Calculated properties

Within HSE06-D3(BJ)//r2SCAN+rVV10 with a ωB97M-V cluster correction, the etch step (*Ge)GeF3 → *GeF + GeF2(g) (GeF2 leaving; once the site has reacted with 2 HF) on Ge(110):H (1 H per top Ge) (simulation cell of 1.36 nm²) (remark: r2SCAN+rVV10 missed its lab check on barriers) is found to have an activation barrier of 0.71 eV.